First-principles data

Within RPBE, Mn in bcc Mo (lattice diffusion) (remark: the same calculation in r2SCAN missed its lab check) is found to have an energy barrier for migration of the pair formed by Mn on a Mo site and a Mo vacancy of 1.13 eV.